Calculated properties

crystal; symmetry; case; method; remark; result
ZnIn2SnSb4(001) surface; I-42m; top layer half a plane of Sb, then ZnSn, from the bulk band edges; r²SCAN+rVV10; -; valence band maximum below the vacuum level 4.80 eV
PtSeS; R-3m; -; r²SCAN+rVV10; -; formation energy per atom -0.42 eV/atom
Li3PrBi2(01-11) surface; P-3m1; top layer half a plane of Li, then Li and Bi; r2SCAN; -; directionally averaged tensile surface stress 0.4 N/m
Ga8As7N; F-43m; neutral N vacancy defect (VN), N-rich; r2SCAN; -; formation energy before geometry optimization 2.19 eV
tetragonal rutile SnO2; -; Sb–N defect pair (SbSn–NO); HSE06; "N_O–Sb_Sn(+6) may not be converged; the host may rearrange around N_O–Sb_Sn(+6)"; "(6+/+) CTL above the VBM 0.53 eV; (6+/+) CTL below the CBM 2.31 eV"
BaLa2ZnO5; I4/mcm; self-trapped hole (STH); r2SCAN; -; "self-trapping energy 0.33 eV; energy level above the valence band maximum 1.22 eV; structural distortion energy ΔE_dist 0.89 eV; activation energy for hopping 0.18 eV"
LiSr2(CN2)Br3; Fd-3m; H interstitial defect (H(i)); r²SCAN with HSE06 band edges; -; "(+/−) CTL above the VBM 3.17 eV; (+/−) CTL below the CBM 2.05 eV"
La3Ni2Rh2Ge4; Immm; statistically disordered mixed crystal; r2SCAN; -; formation energy per atom -0.85 eV/atom